Computed values

rhombohedral VSc$_8$N$_6$ (space group R$\bar{3}$) was studied in r2SCAN+rVV10, where its elongation of the equilibrium crystal habit equals 1, its flatness of the crystal's equilibrium form equals 1.234, its Wulff-shape surface energy Σγ_hkl A$_{hkl}$/ΣA_hkl equals 1.56 J/m2 and its E$_{form}$ (5 nm NP) equals -1.513 eV/atom.
tetragonal La$_5$GeTe$_4$ (space group I4/m) was studied in r2SCAN+rVV10, where its elongation of the equilibrium crystal habit equals 1, its flatness of the crystal's equilibrium form equals 1.024, its relative area of the most exposed facet family in the Wulff construction equals 50 %, its Wulff-shape surface energy Σγ_hkl A$_{hkl}$/ΣA_hkl equals 0.66 J/m2, its E$_{form}$ (5 nm NP) equals -1.538 eV/atom and its Wulff shape sphericity Ψ equals 0.84.
hexagonal Sn$_4$Zr$_5$ (space group P6$_3$/mcm) was studied in r2SCAN+rVV10, where its elongation of the equilibrium crystal habit equals 1, its flatness of the crystal's equilibrium form equals 1.1, its relative area of the most exposed facet family in the Wulff construction equals 49 %, its Wulff-shape surface energy Σγ_hkl A$_{hkl}$/ΣA_hkl equals 1.669 J/m2, its E$_{form}$ (5 nm NP) equals -0.406 eV/atom and its Wulff shape sphericity Ψ equals 0.96.
orthorhombic CdZr$_2$N (space group Cmcm) was studied in DFT (r2SCAN), where its elongation of the equilibrium crystal habit equals 1.05, its flatness of the crystal's equilibrium form equals 1.285, its relative area of the most exposed facet family in the Wulff construction equals 29 %, its Wulff-shape surface energy Σγ_hkl A$_{hkl}$/ΣA_hkl equals 1.54 J/m2, its E$_{form}$ (5 nm NP) equals -0.878 eV/atom and its Wulff shape sphericity Ψ equals 0.91.
Within r2SCAN+rVV10, trigonal Zn$_2$SrAs$_2$ (space group P$\bar{3}$m1) is found to have an elongation of the equilibrium crystal habit of 1.05, a flatness of the crystal's equilibrium form of 1, a relative area of the most exposed facet family in the Wulff construction of 87 %, a Wulff-shape surface energy Σγ_hkl A$_{hkl}$/ΣA_hkl of 0.58 J/m2, an E$_{form}$ (5 nm NP) of -0.698 eV/atom and a Wulff shape sphericity Ψ of 0.84.
Within DFT (r2SCAN), cubic ZnGd$_3$O (space group Pm$\bar{3}$m) is found to have an elongation of the equilibrium crystal habit of 1, a flatness of the crystal's equilibrium form of 1, a Wulff-shape surface energy Σγ_hkl A$_{hkl}$/ΣA_hkl of 1.004 J/m2, an E$_{form}$ (5 nm NP) of -1.139 eV/atom and a Wulff shape sphericity Ψ of 0.97.
tetragonal indium monosulfide (space group I4/mmm) was studied in r2SCAN+rVV10, where its elongation of the equilibrium crystal habit equals 1.75, its flatness of the crystal's equilibrium form equals 1, its relative area of the most exposed facet family in the Wulff construction equals 41 %, its Wulff-shape surface energy Σγ_hkl A$_{hkl}$/ΣA_hkl equals 0.494 J/m2, its E$_{form}$ (5 nm NP) equals -0.594 eV/atom and its Wulff shape sphericity Ψ equals 0.91.
Within DFT (r2SCAN), Sc4GeS2 (space group Cmcm) is found to have an elongation of the equilibrium crystal habit of 1.1, a flatness of the crystal's equilibrium form of 1.03, a relative area of the most exposed facet family in the Wulff construction of 49 %, a Wulff-shape surface energy Σγ_hkl A$_{hkl}$/ΣA_hkl of 1.02 J/m2, an E$_{form}$ (5 nm NP) of -1.373 eV/atom and a Wulff shape sphericity Ψ of 0.91.
Within DFT (r2SCAN), orthorhombic SnHfO$_4$ (space group Cmmm) is found to have an elongation of the equilibrium crystal habit of 1.193, a flatness of the crystal's equilibrium form of 1.14, a relative area of the most exposed facet family in the Wulff construction of 37 %, a Wulff-shape surface energy Σγ_hkl A$_{hkl}$/ΣA_hkl of 1.50 J/m2, an E$_{form}$ (5 nm NP) of -2.674 eV/atom and a Wulff shape sphericity Ψ of 0.93.
Within r2SCAN+rVV10, monoclinic iridium ditelluride (space group C2/m) is found to have an elongation of the equilibrium crystal habit of 1.26, a flatness of the crystal's equilibrium form of 1.167, a relative area of the most exposed facet family in the Wulff construction of 29 %, a Wulff-shape surface energy Σγ_hkl A$_{hkl}$/ΣA_hkl of 0.86 J/m2, an E$_{form}$ (5 nm NP) of -0.170 eV/atom and a Wulff shape sphericity Ψ of 0.91.
Within DFT (r2SCAN), monoclinic Ti$_6$N$_5$ (space group C2/m) is found to have an elongation of the equilibrium crystal habit of 1, a flatness of the crystal's equilibrium form of 1.043, a relative area of the most exposed facet family in the Wulff construction of 34 %, a Wulff-shape surface energy Σγ_hkl A$_{hkl}$/ΣA_hkl of 1.65 J/m2, an E$_{form}$ (5 nm NP) of -1.669 eV/atom and a Wulff shape sphericity Ψ of 0.81.
Within DFT (r2SCAN), orthorhombic Zr$_3$CBi (space group Cmcm) is found to have an elongation of the equilibrium crystal habit of 1.19, a flatness of the crystal's equilibrium form of 1.281, a relative area of the most exposed facet family in the Wulff construction of 33 %, a Wulff-shape surface energy Σγ_hkl A$_{hkl}$/ΣA_hkl of 1.41 J/m2, an E$_{form}$ (5 nm NP) of -0.487 eV/atom and a Wulff shape sphericity Ψ of 0.92.
orthorhombic TaZr$_3$Si$_2$ (space group Fmm2) was studied in DFT (r2SCAN), where its elongation of the equilibrium crystal habit equals 1, its flatness of the crystal's equilibrium form equals 1.07, its Wulff-shape surface energy Σγ_hkl A$_{hkl}$/ΣA_hkl equals 2.25 J/m2, its E$_{form}$ (5 nm NP) equals -0.436 eV/atom and its Wulff shape sphericity Ψ equals 0.95.
Within r2SCAN+rVV10, orthorhombic Ta$_2$SrBaO$_7$ (space group Immm) is found to have an elongation of the equilibrium crystal habit of 1.05, a flatness of the crystal's equilibrium form of 1.42, a relative area of the most exposed facet family in the Wulff construction of 34 %, a Wulff-shape surface energy Σγ_hkl A$_{hkl}$/ΣA_hkl of 1.13 J/m2, an E$_{form}$ (5 nm NP) of -3.245 eV/atom and a Wulff shape sphericity Ψ of 0.89.
Within r2SCAN+rVV10, hexagonal In$_3$Sc$_{10}$Te$_3$ (space group P$\bar{6}$2m) is found to have an elongation of the equilibrium crystal habit of 1, a flatness of the crystal's equilibrium form of 1.15, a relative area of the most exposed facet family in the Wulff construction of 42 %, a Wulff-shape surface energy Σγ_hkl A$_{hkl}$/ΣA_hkl of 1.177 J/m2, an E$_{form}$ (5 nm NP) of -0.549 eV/atom and a Wulff shape sphericity Ψ of 0.94.
Within DFT (r2SCAN), orthorhombic GaNbSi (space group Cmcm) is found to have an elongation of the equilibrium crystal habit of 1.1, a flatness of the crystal's equilibrium form of 1, a relative area of the most exposed facet family in the Wulff construction of 25 %, a Wulff-shape surface energy Σγ_hkl A$_{hkl}$/ΣA_hkl of 1.811 J/m2, an E$_{form}$ (5 nm NP) of -0.263 eV/atom and a Wulff shape sphericity Ψ of 0.96.
orthorhombic Fe$_5$B$_2$ (space group Cmmm) was studied in DFT (r2SCAN), where its elongation of the equilibrium crystal habit equals 1.05, its flatness of the crystal's equilibrium form equals 1.01, its relative area of the most exposed facet family in the Wulff construction equals 32 %, its Wulff-shape surface energy Σγ_hkl A$_{hkl}$/ΣA_hkl equals 2.70 J/m2, its E$_{form}$ (5 nm NP) equals 0.020 eV/atom and its Wulff shape sphericity Ψ equals 0.95.
orthorhombic Ga$_6$Zr$_5$Sc$_5$ (space group Amm2) was studied in DFT (r2SCAN), where its elongation of the equilibrium crystal habit equals 1, its flatness of the crystal's equilibrium form equals 1.18, its Wulff-shape surface energy Σγ_hkl A$_{hkl}$/ΣA_hkl equals 1.66 J/m2, its E$_{form}$ (5 nm NP) equals -0.319 eV/atom and its Wulff shape sphericity Ψ equals 0.97.
Within DFT (r2SCAN), Fe14AlSi (space group P4/mmm) is found to have an elongation of the equilibrium crystal habit of 1, a flatness of the crystal's equilibrium form of 1.05, a Wulff-shape surface energy Σγ_hkl A$_{hkl}$/ΣA_hkl of 2.417 J/m2, an E$_{form}$ (5 nm NP) of 0.112 eV/atom and a Wulff shape sphericity Ψ of 0.97.
Within DFT (r2SCAN), rhombohedral Sc$_8$CN$_3$ (space group R$\bar{3}$m) is found to have an elongation of the equilibrium crystal habit of 1, a flatness of the crystal's equilibrium form of 1.13, a Wulff-shape surface energy Σγ_hkl A$_{hkl}$/ΣA_hkl of 1.332 J/m2 and an E$_{form}$ (5 nm NP) of -1.028 eV/atom.
Within DFT (r2SCAN), tetragonal AlMn$_2$Si (space group I4/mmm) is found to have an elongation of the equilibrium crystal habit of 1.13, a flatness of the crystal's equilibrium form of 1, a Wulff-shape surface energy Σγ_hkl A$_{hkl}$/ΣA_hkl of 1.416 J/m2, an E$_{form}$ (5 nm NP) of -0.155 eV/atom and a Wulff shape sphericity Ψ of 0.90.
Within DFT (r2SCAN), Y2TeSe (space group R3m) is found to have an elongation of the equilibrium crystal habit of 1.01, a flatness of the crystal's equilibrium form of 1, a Wulff-shape surface energy Σγ_hkl A$_{hkl}$/ΣA_hkl of 0.736 J/m2, an E$_{form}$ (5 nm NP) of -1.644 eV/atom and a Wulff shape sphericity Ψ of 0.91.
Within DFT (r2SCAN), A-site-ordered perovskite Fe$_4$Cu$_3$SrO$_{12}$ is found to have an elongation of the equilibrium crystal habit of 1, a flatness of the crystal's equilibrium form of 1, a Wulff-shape surface energy Σγ_hkl A$_{hkl}$/ΣA_hkl of 0.997 J/m2 and an E$_{form}$ (5 nm NP) of -1.365 eV/atom.
Within DFT (r2SCAN), hexagonal GaIrHf (space group P$\bar{6}$2m) is found to have an elongation of the equilibrium crystal habit of 1, a flatness of the crystal's equilibrium form of 1.279, a relative area of the most exposed facet family in the Wulff construction of 60 %, a Wulff-shape surface energy Σγ_hkl A$_{hkl}$/ΣA_hkl of 1.93 J/m2, an E$_{form}$ (5 nm NP) of -0.669 eV/atom and a Wulff shape sphericity Ψ of 0.95.